Simulation summary

Compound  System  Theory  Remark  Result
β-Ga2O3 (C2/m) with Ta on 2.5% of the Ga sites (9.5×10²⁰ cm⁻³)  periodic array of neutral dopants, site beside 6 O, at the undoped r2SCAN lattice  DFT-r2SCAN  the same calculation in HSE06 missed its lab check  optical effective mass change with SOC relative to the value without SOC (undoped host, rigid bands, equal electron count) 0.0 %
SiGe (F-43m) with In replacing 3.7% of the Si atoms (8.7×10²⁰ cm⁻³)  ordered alloy, periodic dopants in charge state q = 0, undoped lattice parameters from r2SCAN  DFT-r2SCAN  the same calculation in HSE06 missed its lab check  spin-orbit-induced change in the Drude effective mass of the dopant-free host with the same number of holes in rigid bands 8 %
Si3Ge (P-4m2) with Bi on 0.694% of the Si sites (2.5×10²⁰ cm⁻³)  ordered alloy, periodic array of neutral dopants, site beside 2 Si and 2 Ge, at the undoped r2SCAN lattice, site symmetry mm2  DFT-r2SCAN  the same calculation in HSE06 missed its lab check; another form is close in energy, and other methods may prefer it  optical effective mass change with SOC relative to the value without SOC (undoped host, rigid bands, equal electron count) 0.0 %
4H-SiC:Sb (P63mc, 1.56% of Si sites, [Sb] = 7.6×10²⁰ cm⁻³)  periodic array of neutral dopants, site beside 4 C (hexagonal), at the undoped r2SCAN lattice, site symmetry 3m  DFT-r2SCAN  the same calculation in HSE06 missed its lab check; another form is close in energy, and other methods may prefer it  optical effective mass change with SOC relative to the value without SOC (undoped host, rigid bands, equal electron count) 0.0 %
4H-SiC (P63mc) with P on 1.56% of the C sites (7.6×10²⁰ cm⁻³)  periodic array of neutral dopants, site beside 4 Si (hexagonal), at the undoped r2SCAN lattice, site symmetry 3m  DFT-r2SCAN  the same calculation in HSE06 missed its lab check; another form is close in energy, and other methods may prefer it  optical effective mass change with SOC relative to the value without SOC (undoped host, rigid bands, equal electron count) 0.0 %
heavily As-doped 4H-SiC (P6_3mc) with 2.78% substitution on the Si sublattice (1.3×10²¹ cm⁻³)  periodic array of neutral dopants, site beside 4 C (quasi-cubic), at the undoped r2SCAN lattice, site symmetry 3m  DFT-r2SCAN  the same calculation in HSE06 missed its lab check; another form is close in energy, and other methods may prefer it  optical effective mass change with SOC relative to the value without SOC (undoped host, rigid bands, equal electron count) 0.0 %
Si (Fd-3m) doped with 1.85 at.% substitutional In (9.2×10²⁰ cm⁻³)  host at its undoped r2SCAN lattice constants, with an ordered array of neutral impurities  DFT-r2SCAN  the same calculation in HSE06 missed its lab check  spin-orbit-induced change in the Drude effective mass of the dopant-free host with the same number of holes in rigid bands 1 %
4H-SiC:B (P63mc, 1.56% of Si sites, [B] = 7.6×10²⁰ cm⁻³)  periodic array of neutral dopants, site beside 4 C (hexagonal), at the undoped r2SCAN lattice, site symmetry 3m  DFT-r2SCAN  the same calculation in HSE06 missed its lab check; another form is close in energy, and other methods may prefer it  spin-orbit-induced change in the Drude effective mass of the dopant-free host with the same number of holes in rigid bands 0.0 %
Si (Fd-3m) with Bi on 0.781% of the Si sites (3.9×10²⁰ cm⁻³)  periodic array of neutral dopants, at the undoped r2SCAN lattice  DFT-r2SCAN  the same calculation in HSE06 missed its lab check  optical effective mass change with SOC relative to the value without SOC (undoped host, rigid bands, equal electron count) 0.0 %
β-Ga2O3 (C2/m) with Zr on 2.5% of the Ga sites (9.5×10²⁰ cm⁻³)  periodic array of neutral dopants, site beside 6 O, at the undoped r2SCAN lattice  DFT-r2SCAN  the same calculation in HSE06 missed its lab check  optical effective mass change with SOC relative to the value without SOC (undoped host, rigid bands, equal electron count) 0.0 %
Si (Fd-3m) doped with 0.463 at.% substitutional In (2.3×10²⁰ cm⁻³)  host at its undoped r2SCAN lattice constants, with an ordered array of neutral impurities  DFT-r2SCAN  the same calculation in HSE06 missed its lab check  spin-orbit-induced change in the Drude effective mass of the dopant-free host with the same number of holes in rigid bands 5 %
InP (F-43m) with Si replacing 3.12% of the P atoms (6.1×10²⁰ cm⁻³)  r2SCAN+rVV10-optimized lattice of the undoped material, ordered uncharged dopants  DFT-r2SCAN  the same calculation in HSE06 missed its lab check  spin-orbit-induced change in the Drude effective mass of the dopant-free host with the same number of holes in rigid bands 7 %
InAs (F-43m) with a substitutional beryllium concentration of 1.1×10²¹ cm⁻³ (6.25% of the indium sublattice)  r2SCAN+rVV10-optimized lattice of the undoped material, ordered uncharged dopants  DFT-r2SCAN  the same calculation in HSE06 missed its lab check  spin-orbit-induced change in the Drude effective mass of the dopant-free host with the same number of holes in rigid bands 20 %
SiGe (F-43m) with Sb replacing 0.926% of the Ge atoms (2.2×10²⁰ cm⁻³)  ordered alloy, periodic dopants in charge state q = 0, undoped lattice parameters from r2SCAN  DFT-r2SCAN  the same calculation in HSE06 missed its lab check  optical effective mass change with SOC relative to the value without SOC (undoped host, rigid bands, equal electron count) -1 %
ZnO:Ti (P63mc, [Ti] = 1.2×10²¹ cm⁻³, 2.78% of Zn sites)  host at its undoped r2SCAN lattice constants, with an ordered array of neutral impurities  DFT-r2SCAN  the same calculation in HSE06 missed its lab check  optical effective mass change with SOC relative to the value without SOC (undoped host, rigid bands, equal electron count) 0.0 %
Si3Ge in the P-4m2 structure with 4.17% Al occupancy of the Si sublattice (1.5×10²¹ cm⁻³)  ordered alloy, periodic array of neutral dopants, site beside 2 Si and 2 Ge, at the undoped r2SCAN lattice, site symmetry mm2  DFT-r2SCAN  the same calculation in HSE06 missed its lab check; another form is close in energy, and other methods may prefer it  spin-orbit-induced change in the Drude effective mass of the dopant-free host with the same number of holes in rigid bands 2 %
heavily As-doped 4H-SiC (P6_3mc) with 2.78% substitution on the C sublattice (1.3×10²¹ cm⁻³)  periodic array of neutral dopants, site beside 4 Si (hexagonal), at the undoped r2SCAN lattice, site symmetry 3m  DFT-r2SCAN  the same calculation in HSE06 missed its lab check; another form is close in energy, and other methods may prefer it  optical effective mass change with SOC relative to the value without SOC (undoped host, rigid bands, equal electron count) 0.0 %
3C-SiC crystal (F-43m) with 3.0×10²¹ phosphorus atoms per cubic centimeter incorporated on 6.25% of its carbon sites  host at its undoped r2SCAN lattice constants, with an ordered array of neutral impurities  DFT-r2SCAN  the same calculation in HSE06 missed its lab check  optical effective mass change with SOC relative to the value without SOC (undoped host, rigid bands, equal electron count) 0.0 %
As-doped 2H-WSe2 (P63/mmc) with 1.56% of Se sites substituted (5.0×10²⁰ cm⁻³)  undoped r2SCAN+rVV10 cell shape and volume, layered bulk with periodically placed neutral dopants  r2SCAN on r2SCAN+rVV10 geometries  the same calculation in HSE06 missed its lab check  spin-orbit-induced change in the Drude effective mass of the dopant-free host with the same number of holes in rigid bands -17 %
InAs (F-43m) with Si replacing 1.56% of the As atoms (2.8×10²⁰ cm⁻³)  r2SCAN+rVV10-optimized lattice of the undoped material, ordered uncharged dopants  DFT-r2SCAN  the same calculation in HSE06 missed its lab check  spin-orbit-induced change in the Drude effective mass of the dopant-free host with the same number of holes in rigid bands 21 %
ZnO:Sb (P63mc, [Sb] = 1.2×10²¹ cm⁻³, 2.78% of Zn sites)  regular array of uncharged dopant atoms, r2SCAN-optimized cell of the undoped host, site point group 3m  DFT-r2SCAN  the same calculation in HSE06 missed its lab check; another form is close in energy, and other methods may prefer it  optical effective mass change with SOC relative to the value without SOC (undoped host, rigid bands, equal electron count) 0.0 %
GaAs (F-43m) with Si on 3.7% of the Ga sites (8.1×10²⁰ cm⁻³)  periodic array of neutral dopants, at the undoped r2SCAN lattice  DFT-r2SCAN  the same calculation in HSE06 missed its lab check  optical effective mass change with SOC relative to the value without SOC (undoped host, rigid bands, equal electron count) 0.0 %
N-doped 2H-WS2 (P63/mmc) with 2.08% of S sites substituted (7.7×10²⁰ cm⁻³)  undoped r2SCAN+rVV10 cell shape and volume, layered bulk with periodically placed neutral dopants  r2SCAN on r2SCAN+rVV10 geometries  the same calculation in HSE06 missed its lab check  spin-orbit-induced change in the Drude effective mass of the dopant-free host with the same number of holes in rigid bands 0.0 %
Ge (Fd-3m) with Sb on 0.463% of the Ge sites (2.0×10²⁰ cm⁻³)  periodic array of neutral dopants, at the undoped r2SCAN lattice, conduction band edge taken at L  DFT-r2SCAN  the same calculation in HSE06 missed its lab check  optical effective mass change with SOC relative to the value without SOC (undoped host, rigid bands, equal electron count) 0.0 %
Si3Ge in the P-4m2 structure with 12.5% B occupancy of the Ge sublattice (1.5×10²¹ cm⁻³)  ordered alloy, periodic dopants in charge state q = 0, undoped lattice parameters from r2SCAN  DFT-r2SCAN  the same calculation in HSE06 missed its lab check  spin-orbit-induced change in the Drude effective mass of the dopant-free host with the same number of holes in rigid bands 2 %
Sb-substituted Si3Ge (P-4m2, 3.12% of Ge atoms replaced, dopant density 3.8×10²⁰ cm⁻³)  ordered alloy, periodic dopants in charge state q = 0, undoped lattice parameters from r2SCAN  DFT-r2SCAN  the same calculation in HSE06 missed its lab check  optical effective mass change with SOC relative to the value without SOC (undoped host, rigid bands, equal electron count) 0.0 %
β-Ga2O3 (C2/m) containing Nb_Ga defects at 9.5×10²⁰ cm⁻³ (2.5% of all Ga sites)  periodic array of neutral dopants, site beside 6 O, at the undoped r2SCAN lattice, site symmetry m  DFT-r2SCAN  the same calculation in HSE06 missed its lab check; dopant states pin the Fermi level, so the carrier count is an estimate  optical effective mass change with SOC relative to the value without SOC (undoped host, rigid bands, equal electron count) 0.0 %
As-doped 2H-MoS2 (P63/mmc) with 1% of S sites substituted (3.7×10²⁰ cm⁻³)  undoped r2SCAN+rVV10 cell shape and volume, layered bulk with periodically placed neutral dopants  r2SCAN on r2SCAN+rVV10 geometries  the same calculation in HSE06 missed its lab check  spin-orbit-induced change in the Drude effective mass of the dopant-free host with the same number of holes in rigid bands 0.0 %
Al-doped ZnO (P63mc, 2.08% of Zn sites substituted, 8.8×10²⁰ cm⁻³)  host at its undoped r2SCAN lattice constants, with an ordered array of neutral impurities  DFT-r2SCAN  the same calculation in HSE06 missed its lab check  optical effective mass change with SOC relative to the value without SOC (undoped host, rigid bands, equal electron count) 0.0 %
Sb-doped SnO2 (P42/mnm, 4.17% of Sn sites substituted, 1.1×10²¹ cm⁻³)  host at its undoped r2SCAN lattice constants, with an ordered array of neutral impurities  DFT-r2SCAN  the same calculation in HSE06 missed its lab check  optical effective mass change with SOC relative to the value without SOC (undoped host, rigid bands, equal electron count) 0.0 %
4H-SiC:Sb (P63mc, 0.781% of Si sites, [Sb] = 3.8×10²⁰ cm⁻³)  periodic array of neutral dopants, site beside 4 C (hexagonal), at the undoped r2SCAN lattice, site symmetry 3m  DFT-r2SCAN  the same calculation in HSE06 missed its lab check; another form is close in energy, and other methods may prefer it  optical effective mass change with SOC relative to the value without SOC (undoped host, rigid bands, equal electron count) 0.0 %
3C-SiC (F-43m) with B on 6.25% of the Si sites (3.0×10²¹ cm⁻³)  periodic array of neutral dopants, at the undoped r2SCAN lattice  DFT-r2SCAN  the same calculation in HSE06 missed its lab check  spin-orbit-induced change in the Drude effective mass of the dopant-free host with the same number of holes in rigid bands 0.0 %